{"compound": "GaVO4", "space_group": "P-1", "system": "temperature: 300", "method": "Boltzmann equation in r2SCAN", "mean lattice thermal conductivity at 300 K by the Boltzmann equation in r2SCAN [W/(m K)]": 4.28, "lattice thermal conductivity in its worst direction at 300 K by the Boltzmann equation in r2SCAN [W/(m K)]": 3.96, "ratio of the best direction's lattice thermal conductivity to the worst's at 300 K by the Boltzmann equation in r2SCAN": 1.20, "mean width of the phonons, as a share of their frequency, in r2SCAN at 300 K [%]": 2.2, "share of the lattice thermal conductivity that is tunnelling between modes in r2SCAN at 300 K [%]": 13}
{"compound": "La2BiTh2O3NTe", "space_group": "Pmm2", "system": "temperature: 300", "method": "Boltzmann equation in r2SCAN", "mean lattice thermal conductivity at 300 K by the Boltzmann equation in r2SCAN [W/(m K)]": 5.91, "lattice thermal conductivity in r2SCAN at 300 K in the worst direction [W/(m K)]": 1.98, "ratio of the lattice thermal conductivity in r2SCAN at 300 K in the best direction to that in the worst": 4, "mean width of the phonons, as a share of their frequency, in r2SCAN at 300 K [%]": 1.5, "share of the lattice thermal conductivity that is tunnelling between modes at 300 K by the Boltzmann equation in r2SCAN [%]": 3.00}